Crystal	Symmetry	System	Theory	Remark	Result
In2Al3P5	Cm	Ga-on-Al substitution (Ga(Al)) (site 2 of 3), 1 out of 9	r2SCAN	-	lattice constant a 13.21 Å; lattice constant b 3.982 Å; lattice constant c 9.773 Å; mean distance from the doped site to its 4 nearest neighbours 2.385 Å; change in volume per atom -0.037 %
Au3In3Sb	R-3	-	MACE-MPA-0 (machine-learned potential)	-	bulk modulus 49 GPa
HgZn2S3	R3	neutral Hg vacancy (V(Hg)) (site 2 of 2), calculated in a cell of 24 atoms	mBEEF	-	computed widest gap near the Fermi level 1.844 eV; computed gap between filled and empty levels 0.000 eV
Ti6CSb2	P-62m	neutral Sb vacancy (V(Sb)), calculated in a cell of 27 atoms	r2SCAN	-	density of states within about 0.4 eV of the Fermi level 0.804 states/eV per atom
Y2SSeH2	P-3m1	(11-20) slab, 3.8 Å thick film	HISS	-	electron affinity 3.90 eV
Al3PAs2	P63mc	(10-10) surface, 3.4 Å film	HSEsol	-	electron affinity 2.91 eV
HfZrVS6	R3	-	r2SCAN+D3(BJ)	-	volume 20.9 Å³/atom
PuH2	Fm-3m	neutral Pu vacancy, 24-atom cell	PBEsol	not the ground state	density of states within about 0.4 eV of the Fermi level 1.530 states/eV per atom; spin polarisation near the Fermi level 87.99 %; net spin moment of the cell 38.15 μB; largest spin moment on one atom 4.329 μB
Ga6N3P2As	Pm	neutral Ga vacancy (V(Ga)) (site 4 of 6), 24-atom cell, μi = μi(pure element)	PET-OMAD-S (machine-learned potential)	-	formation energy 2.78 eV
Li2PtH6	Fm-3m	Bi substituting for Pt, 1 in 8	r2SCAN+rVV10	-	substitution energy 7.53 eV
TiCrCo2	P4/mmm	-	r2SCAN	doubtful	lattice constant a 4.087 Å; lattice constant c 2.971 Å
IrCoCuAl	F-43m	(110) slab, 8.2 Å thick film	HSE03	-	work function 4.68 eV
BiSbSi3S9	P63	-	LDA	doubtful: it includes the strain energy of another functional's geometry	formation energy -0.49 eV/atom
AgSbS2	Pnma	(100) slab, 9.3 Å thick film	HISS	-	ionization potential 6.37 eV
Rb2Cu2ZrS4	C2/m	-	HSE06	-	computed smallest direct gap 0.904 eV
VPd	Pnma	(110) slab, 5.9 Å thick film	PBEsol	-	mean distance to the nearest neighbour 2.521 Å; distance between the film's outermost nuclei 4.296 Å; shortest distance between two atoms 2.265 Å
stannite-type Cu2ZnSnS4	-	-	vdW-DF-cx	-	shear modulus (Hill average) 28.43 GPa; Young's modulus (Hill average) 75.89 GPa; elastic constant C11 98.21 GPa; elastic constant C12 65.30 GPa; elastic constant C13 64.97 GPa; elastic constant C33 101.7 GPa
TaSn2SSe5	P3m1	neutral S-on-Se antisite (site 2 of 5), 36-atom cell	HISS	-	density of states within about 0.4 eV of the Fermi level 0.193 states/eV per atom
Cd8S3Se5	P3m1	neutral Cd vacancy (V(Cd)) (site 1 of 8), 48-atom cell, μi = μi(pure element)	r2SCAN	-	formation energy 4.34 eV
γ2-Mn5Al8	-	Mo-on-Mn substitution (Mo(Mn)) (next to 7 Al and 5 Mn), 1 out of 10	HSE06	-	density of states within about 0.4 eV of the Fermi level 0.360 states/eV per atom; spin polarisation near the Fermi level -21.86 %; net spin moment of the cell 33.16 μB; largest spin moment on one atom 4.128 μB
Ca2BiO4	Fd-3m	neutral Bi vacancy (V(Bi)), calculated in a cell of 56 atoms	mBEEF	-	density of states within about 0.4 eV of the Fermi level 0.238 states/eV per atom
perovskite YTiO3	Pnma	Sc substituting for Y, 1 in 8	HSE06	doubtful: it includes the strain energy of another functional's geometry	substitution energy 0.63 eV
Y6AuAg5	P2/m	La-on-Y substitution (La(Y)) (14-fold site), 1 out of 12	r2SCAN	-	lattice constant a 5.122 Å; lattice constant b 7.291 Å; lattice constant c 8.123 Å; mean distance from the doped site to its 14 nearest neighbours 3.417 Å; change in volume per atom 1.376 %
Y3IrRhPtZn3	P3	neutral interstitial Rh (Rh(i)), 27-atom cell, μi = μi(pure element)	LDA	doubtful: it includes the strain energy of another functional's geometry	formation energy 0.82 eV
CdHgOSe	Pca21	(100) surface, 10.0 Å film	r2SCAN	-	ionization potential 5.64 eV
RhNi3Se8	P-3m1	neutral interstitial Ni (Ni(i)), 36-atom cell, μi = μi(pure element)	SevenNet-l3i5 (machine-learned potential)	doubtful: it includes the strain energy of another functional's geometry	formation energy -0.29 eV
Sc4SnBiN2	P-6m2	(11-20) slab, 8.3 Å thick film	r2SCAN	-	mean distance to the nearest neighbour 2.355 Å; distance between the film's outermost nuclei 8.129 Å; shortest distance between two atoms 2.056 Å
La3Cu	Imm2	(100) surface, 9.0 Å film	HSE06	doubtful: it includes the strain energy of another functional's geometry	surface energy 0.84 J/m2
SnPt7Al4	Cm	middle pair	r2SCAN	-	density of states within about 0.4 eV of the Fermi level 0.304 states/eV per atom
Zr4AuIn3	P4/mmm	(110) slab, 4.4 Å thick film	r2SCAN+D3(BJ)	-	surface energy 1.64 J/m2
LiScTi2O6	Pmc21	neutral Li vacancy, 40-atom cell	r2SCAN+D3(BJ)-ATM	-	net spin moment of the cell 1 μB; largest spin moment on one atom 0.426 μB
Ge2SnSi2C3	P1	-	PBEsol	-	formation energy 0.42 eV/atom